First-principles data

Q: What does r2SCAN+rVV10//rev-vdW-DF2 give for hydrogen-assisted abstraction MoO2I2* + H* → MoO2I* + HI* on Mo(110) precovered with 10.7 H per nm² (in-plane cell area 1.12 nm²) (remark: the same calculation in rev-vdW-DF2 missed its lab check on clean surfaces' barriers; it may split as it lands; only an estimate, as no saddle converged)?
A: The activation barrier from the separately adsorbed reactants is 2.61 eV.

Task: estimate the r2SCAN+rVV10//rev-vdW-DF2 result for cyclo[C(C(CH3)2)CHCHC(CH3)CHCH]* + O* → cyclo[C(C(CH2)(CH3))CHCHC(CH3)CHCH]* + OH* on Ru(10-11) (remark: the same calculation in rev-vdW-DF2 missed its lab check).
Answer: activation barrier from the separately adsorbed reactants 1.17 eV

Task: estimate the RPBE//rev-vdW-DF2 result for the reaction CHC(CF3)O* + O* → CC(CF3)O* + OH* on Rh(111).
Answer: activation barrier from the separately adsorbed reactants 1.46 eV